First-principles data

Compound  Case  Functional  Smallest bond length d(In–Br) [Å]  In-Br bond length (max) [Å]  In(adsorbate)-O(surface) bond distance [Å]  Height above the topmost non-hydrogen atom of the adsorbate-free surface [Å]
α-cristobalite SiO2(101) with 4.9 single silanols per nm²  In atom (bonded to 3 Br, and to O of the surface) of intact adsorbed InBr3, coverage 0.61 per nm²  r²SCAN+rVV10  2.45  2.49  2.23  2.1